Calculated properties

compound, case, functional, remark, change in initial-state Si 2p binding energy caused by the defect at one atom 0.0 Å from its centre [eV], change in initial-state Si 2p binding energy caused by the defect at one atom 2.3 Å from its centre [eV], "defect-induced Si 2p core-level binding energy shift (initial-state approximation, mean of 2 atoms at 2.4 Å from the defect centre) [eV]", change in initial-state O 1s binding energy caused by the defect at one atom 3.3 Å from its centre [eV], change in initial-state O 1s binding energy caused by the defect at one atom 3.4 Å from its centre [eV], change in initial-state Si 2p binding energy caused by the defect at one atom 3.7 Å from its centre [eV]
SiO2/Si(110) interface, "Si dangling bond (backed by three Si, a centre of the Pb family) (charge -1; 0.6 Å into the Si from the interface; nearest its centre are Si at 0.0 Å, Si at 2.3 Å and Si at 2.4 Å) in a stack", PBEsol on HSE06 geometries, atoms' shifts narrowly missed their lab check; one small model of the interface, -1.07, -0.55, -0.49, -0.47, -0.44, -0.40